- methylated silica glass (SiCOH) with equal numbers of methyl groups and Si atoms (simulation cell Si22C22O33H66), reaction Si-CH3 + NH3 → Si-NH2 + CH4 of one molecule with one Si-CH3 bond, at one 1.84 Å bond picked for a low transition state, with the attacked Si bonded to 3 O and 1 C, and the leaving C to 3 H and 1 Si at angles of 110°, 111° and 113° to the bond, in the product: r2SCAN+rVV10 (remark: the glass is a bond-switching model) separation between the Si under attack and the incoming molecule's N 1.69 angstrom